Computed values

An F atom (in F5Mo; bonded to Mo, and to Al of the surface; one of 4 alike) of the adsorbed product of the step MoF6 → MoF5* + F* on pristine aluminum (111) substrate (coverage 0.91 per nm²) was studied in r²SCAN ΔSCF on r²SCAN+rVV10 geometries (remark: its lab check passed, but had no case like this; the product may have lower forms), where its fluorine 1s electron binding energy below the Fermi level after calibration against a single experimental peak equals 685.38 eV.
C on Si's site next to interstitial H in β-Si3N4 in P63/m (charge 0, spin 1/2, about Cs symmetry, nucleus: C with 3 N at 1.44 to 1.47 Å, part of the defect and with the most spin) was studied in r²SCAN on HSE06 geometries (remark: this charge is never the stable one), where its atomic spin population (Voronoi partitioning) equals 0.619 electrons.